DFT results

compound & symmetry & case & functional & remark & result \\
\hline
4H-silicon carbide & - & Ta dopant on a Si site, 4H polytype, charge 0, spin 1/2, on the quasi-cubic site of Si, about C1 symmetry & r²SCAN on HSE06 geometries & not fully relaxed & total spin population on the C atoms 0.20 electrons; total spin population on the Si atoms 0.22 electrons; total spin population on the Ta atoms 0.58 electrons \\
C & Fd-3m & N on C's site next to N on C's site, charge +1, spin 1/2, about D3d symmetry & r²SCAN on HSE06 geometries & - & total spin population on the C atoms 0.16 electrons; total spin population on the N atoms 0.84 electrons \\